Within RPBE, normal Ga-O bond near the interface of a-Al2O3 on a-In3GaZn2O8 (0.4 Å into the amorphous Al2O3 from interface 1, total charge 0, reaction: Ga-O + HF → Ga-F + H-O) (remark: one path at one site in one model; no saddle lies above both ends; not checked against measurements) is found to have a forward barrier height of 0.37 eV.
An In atom (neighbours O at 2.01, 2.10 and 2.15 Å; H at 1.78 Å; nearest metal Ga at 3.17 Å; 1.78 Å from the defect) at an O vacancy holding two H (charge 0; as two H on metals; the missing O was bonded to 3 In and 1 Zn; nearest metals In at 2.1 Å, In at 2.3 Å, Zn at 2.3 Å, In at 2.4 Å and Zn at 2.9 Å) in am-InGaZnO4 was studied in LAK ΔSCF on r2SCAN geometries (remark: not checked against measurements; a learned potential made the glass; includes a lasting rearrangement of the glass), where its ΔBE(In 3d) relative to the In mean in the defect-free film equals 0.11 eV.
A H_i-V_Ga pair in gallium nitride (GaN) (charge +1, spin 3/2, about Cs symmetry, nucleus: Ga with 4 N at 1.93 to 1.95 Å, 1.95 Å from the atom with the most spin, mean of 2 alike) was studied in PBEsol on HSE06 geometries (remark: a state with opposed spins is lower; the ground state is unsure; the isotropic part lacks core polarization), where its ⁶⁹Ga isotropic hyperfine coupling equals -28.0 MHz and its ⁶⁹Ga anisotropic hyperfine parameter b (A∥ = a + 2b) equals 1.00 MHz.
An O atom (bonded to 2 In, 1 Ga and 1 Zn; 2.64 Å from the defect) at an O vacancy holding one H (charge +1; as H on metal; the missing O was bonded to 2 In and 1 Zn; nearest metals In at 1.9 Å, Zn at 2.3 Å, In at 2.6 Å, Ga at 2.9 Å and Ga at 3.3 Å) in amorphous In-Ga-Zn oxide (In:Ga:Zn = 3:2:1) was studied in LAK on r2SCAN geometries (remark: such values missed their lab check; a learned potential made the glass; includes a lasting rearrangement of the glass), where its oxygen-17 quadrupolar coupling C_Q equals -3.51 MHz.